Calculated properties

At the rev-vdW-DF2 level, the reaction Ti(N(CH3)2)2Cl2* → Ti(N(CH3)2)2Cl* + Cl* on Al-terminated Al3Ti(110) precovered with 8.6 C per nm² (simulation cell of 1.4 nm² in the surface plane) (remark: the layer has a lower arrangement that the search missed; the barrier may be too high, as the path starts above the reactants' lowest state; the surface itself rearranges; counts from the reactant's rearranged layer; may include a further rebuilding of the surface; the barrier may be too low, as DFT didn't follow the whole path) shows a TS Ti···Cl distance (bond cleavage) of 3.28 angstrom, a ν_imag of the transition state (magnitude, slab frozen) of 18 cm^-1 and a ZPE difference between transition state and initial state of -0.03 eV.
At the rev-vdW-DF2 level, Ti(CH₃)Cl₃* + SiH₃* → Ti(CH₃)Cl₂* + SiH₃Cl* on the Si/Ti-terminated C54-TiSi₂(131) surface, Miller indices referred to axes a < b < c (remark: the barrier may be too low, as DFT didn't follow the whole path) shows a TS Ti···Cl distance (bond cleavage) of 3.26 angstrom, a Cl–Si distance in the transition state, forming bond of 2.20 angstrom, a ν_imag of the transition state (magnitude, slab frozen) of 61 cm^-1, a net Bader charge on the adsorbate in the activated complex of -0.73 e and a ZPE difference between transition state and initial state of 0.00 eV.